DFT results

first transition state in the aqueous cleavage of the Sn-O bond of Sn(CH3)2(OH)-OSn(OH)2CH3 (a cluster model of a tin-oxo resist) by HF, 3 further explicit waters, etchant at 1 mol/L, a path on which the metal first binds the new group; at this point: Sn-F forms and 3 H transfers by ωB97M-V/SMD//B3LYP-D4 → Wiberg bond index of the Sn–O bond to the leaving group 0.63, partial charge on the central Sn from IAO population analysis 1.73 e, intrinsic atomic orbital (IAO) charge of the departing oxygen -1.01 e, Wiberg bond index of the forming Sn–F bond 0.14